First-principles data

compound & case & method & remark & result \\
\hline
bare anatase-phase TiO$_2$ (101) substrate & C atom (in C6H14N; bonded to H, N and 2 C; C-N 1.48 Å, C-C 1.53 Å) of the adsorbed product of the step SiH3* → SiH2* + H* (earlier: SiH3(NiPr2) dissociates at its bond to NiPr2), adsorbate coverage of 0.86 per nm² & PBEsol ΔSCF on r²SCAN+rVV10 geometries & not checked against measurements; the product may have lower forms & core-level C 1s binding-energy shift (relative to C bonded to H, N and 2 C in gaseous SiH3(NiPr2)) -0.99 eV \\
SiO$_2$ film on (1$\bar{1}$00)-oriented 4H-SiC & C atom (bonded to 4 Si at 1.82 to 2.00 Å; 2.0 Å from the defect's centre; 0.3 Å into the 4H-SiC from the interface) at a Si dangling bond (backed by three C) (charge -1; at the interface) in a stack & r²SCAN ΔSCF on HSE06 geometries & atoms' shifts narrowly missed their lab check; one small model of the interface & change in the same atom's C 1s binding energy on introducing the defect -1.01 eV \\